Computed values

r2SCAN+rVV10 gives one H atom on free-standing monolayer 1H-MoS2 with O in place of one S of the upper face (where it lands from above) a height above the sheet's mid-plane of 2.11 Å, a Bader charge of H of 0.68 e, a magnetic moment in the PAW sphere of H of 0.00 μB, a shortest distance from the guest H to the sheet's O of 0.97 Å, a largest displacement of an atom of the sheet of 0.11 Å and a net spin moment of 1 μB.